DFT results

Calculations on substitutional manganese on the vanadium site (Mn_V) in orthorhombic WVN2 [No. 44] (1 in every 8 substituted) with DFT-PBEsol yield a density of states within about 0.4 eV of the Fermi level of 0.437 states/eV per atom, a spin polarisation near the Fermi level of 2.35 %, a net spin moment of the cell of 3.636 μB and a largest spin moment on one atom of 2.766 μB.